DFT results

DFT (r2SCAN) run on near-interfacial V_O defect with one F atom added, a-Al₂O₃ on a-SiO₂, 0.5 Å into the amorphous SiO2 from interface 1 (remark: one site in one model; shallow levels aren't counted; includes a wider rearrangement of the stack) finished: stable charge state at the VBM of amorphous Al₂O₃ = 1 e, q(E_F = E_CBM), a-Al₂O₃ = -1 e